Computed values

At the DFT (r2SCAN) level, orthorhombic LuMgCrS4 (space group Imma) shows a maximum magnetic moment on an individual atom of 2.80 μB, a net magnetization of 0.00 T and a min(E_non-FM) − E_FM of -6 meV per magnetic atom. According to DFT (r2SCAN), Zr4Co2N (space group Fd-3m) has a bulk modulus of 153 GPa.